Computed values

- SiI₂OCH(CH₃)₂* dissociation to CH₃CH(CH₃)O* and SiI₂* on the silicon-terminated (021) surface of C49-phase TiSi₂ (a < c < b setting): rev-vdW-DF2 O-Si separation at the saddle point for the dissociating bond 2.29 Å, rigid-slab imaginary frequency at the first-order saddle point, given as a positive number 137 cm^-1, q_Bader(ads) at the TS -0.92 e, ΔZPE‡ (forward) -0.05 eV
- reaction SiOCH(CH2N(CH3)2)(CH3)* → dmap* + Si* on Cu(111), dmap: 1-dimethylamino-2-propoxide: rev-vdW-DF2 O-Si separation at the saddle point for the dissociating bond 2.56 Å, rigid-slab imaginary frequency at the first-order saddle point, given as a positive number 108 cm^-1, q_Bader(ads) at the TS -0.20 e, ΔZPE‡ (forward) -0.04 eV
- dissociation of SiH₃OC(CH₃)(CHC(CH₃)(O))* into acac* and SiH₃* on Si-terminated NiSi₂(111), acac: acetylacetonate: rev-vdW-DF2 O-Si separation at the saddle point for the dissociating bond 2.02 Å, rigid-slab imaginary frequency at the first-order saddle point, given as a positive number 147 cm^-1, q_Bader(ads) at the TS -0.45 e, ΔZPE‡ (forward) -0.05 eV
- reaction SiHOH* → OH* + SiH* on Mo/Si-terminated tetragonal MoSi2(110): rev-vdW-DF2 O-Si separation at the saddle point for the dissociating bond 2.33 Å, rigid-slab imaginary frequency at the first-order saddle point, given as a positive number 192 cm^-1, q_Bader(ads) at the TS -0.67 e, ΔZPE‡ (forward) -0.01 eV
- SiHOC(CH₃)(CHC(CH₃)(O))(a) fragmentation to acac(a) + SiH(a) on (110)-oriented CsCl-type RuSi with Ru and Si in the terminating layer, acac: acetylacetonate: rev-vdW-DF2 (remark: close to its periodic image, so may depend on the cell's size) O-Si separation at the saddle point for the dissociating bond 2.35 Å, rigid-slab imaginary frequency at the first-order saddle point, given as a positive number 135 cm^-1, q_Bader(ads) at the TS -1.14 e, ΔZPE‡ (forward) -0.03 eV
- cleavage of adsorbed SiH₂OC(CF₃)(CHC(CF₃)(O)) into surface-bound hexafluoroacetylacetonate and SiH₂ on the (111) face of iridium, hfac: hexafluoroacetylacetonate: rev-vdW-DF2 (remark: further bonds break past the saddle) O-Si separation at the saddle point for the dissociating bond 2.38 Å, rigid-slab imaginary frequency at the first-order saddle point, given as a positive number 203 cm^-1, q_Bader(ads) at the TS -0.13 e, ΔZPE‡ (forward) -0.05 eV
- reaction SiOC(CH3)(CHC(CH3)(O))* → acac* + Si* on Ni/Si-terminated NiSi(111), acac: acetylacetonate: rev-vdW-DF2 (remark: the surface itself rearranges; the barrier may be too low, as DFT didn't follow the whole path) O-Si separation at the saddle point for the dissociating bond 2.25 Å, rigid-slab imaginary frequency at the first-order saddle point, given as a positive number 63 cm^-1, q_Bader(ads) at the TS -1.74 e, ΔZPE‡ (forward) -0.04 eV
- elementary step SiHOH* + * → OH* + SiH* on Si-terminated Mo₅Si₃(110): rev-vdW-DF2 O-Si separation at the saddle point for the dissociating bond 2.21 Å, rigid-slab imaginary frequency at the first-order saddle point, given as a positive number 211 cm^-1, q_Bader(ads) at the TS -0.59 e, ΔZPE‡ (forward) -0.03 eV
- elementary step SiHOCH₃* + * → CH₃O* + SiH* on Si-terminated TaSi₂(101̄2): rev-vdW-DF2 O-Si separation at the saddle point for the dissociating bond 2.23 Å, rigid-slab imaginary frequency at the first-order saddle point, given as a positive number 97 cm^-1, q_Bader(ads) at the TS -0.79 e, ΔZPE‡ (forward) -0.02 eV
- splitting of surface-bound SiO into adsorbed oxygen and silicon atoms on W(110): rev-vdW-DF2 O-Si separation at the saddle point for the dissociating bond 1.97 Å, rigid-slab imaginary frequency at the first-order saddle point, given as a positive number 91 cm^-1, q_Bader(ads) at the TS -0.97 e, ΔZPE‡ (forward) -0.03 eV
- the reaction SiO* → O* + Si* on Co/Si-terminated CoSi(100): rev-vdW-DF2 O-Si separation at the saddle point for the dissociating bond 2.83 Å, rigid-slab imaginary frequency at the first-order saddle point, given as a positive number 27 cm^-1, q_Bader(ads) at the TS -1.02 e, ΔZPE‡ (forward) -0.02 eV
- the reaction OSiO* → SiO* + O* on Si-terminated tetragonal WSi2(112): rev-vdW-DF2 (remark: the surface itself rearranges) O-Si separation at the saddle point for the dissociating bond 2.85 Å, rigid-slab imaginary frequency at the first-order saddle point, given as a positive number 28 cm^-1, q_Bader(ads) at the TS -2.30 e, ΔZPE‡ (forward) -0.04 eV
- splitting of surface-bound SiO into adsorbed oxygen and silicon atoms on Mo(111): rev-vdW-DF2 O-Si separation at the saddle point for the dissociating bond 2.46 Å, rigid-slab imaginary frequency at the first-order saddle point, given as a positive number 143 cm^-1, q_Bader(ads) at the TS -1.22 e, ΔZPE‡ (forward) -0.03 eV
- detachment of acac from SiH in SiHOC(CH₃)(CHC(CH₃)(O))* on Ni(111), with both fragments remaining adsorbed, acac: acetylacetonate: rev-vdW-DF2 O-Si separation at the saddle point for the dissociating bond 2.38 Å, rigid-slab imaginary frequency at the first-order saddle point, given as a positive number 123 cm^-1, q_Bader(ads) at the TS -0.21 e, ΔZPE‡ (forward) -0.02 eV
- Si(CH₃)₃(OC(CH₃)(CHC(CH₃)(O)))* → acac* + Si(CH₃)₃* on Ru(0001), acac: acetylacetonate: rev-vdW-DF2 O-Si separation at the saddle point for the dissociating bond 1.85 Å, rigid-slab imaginary frequency at the first-order saddle point, given as a positive number 124 cm^-1, q_Bader(ads) at the TS -0.74 e, ΔZPE‡ (forward) -0.07 eV
- the reaction SiH2OC(CH3)(CHC(CH3)(O))* → acac* + SiH2* on Si-terminated CoSi2(111), acac: acetylacetonate: rev-vdW-DF2 O-Si separation at the saddle point for the dissociating bond 2.40 Å, rigid-slab imaginary frequency at the first-order saddle point, given as a positive number 113 cm^-1, q_Bader(ads) at the TS -1.45 e, ΔZPE‡ (forward) -0.01 eV
- the reaction SiOC(CF3)(CHC(CF3)(O))* → hfac* + Si* on Rh(211), hfac: hexafluoroacetylacetonate: rev-vdW-DF2 (remark: the barrier may be too low, as DFT didn't follow the whole path) O-Si separation at the saddle point for the dissociating bond 2.16 Å, rigid-slab imaginary frequency at the first-order saddle point, given as a positive number 16 cm^-1, q_Bader(ads) at the TS -0.36 e, ΔZPE‡ (forward) -0.04 eV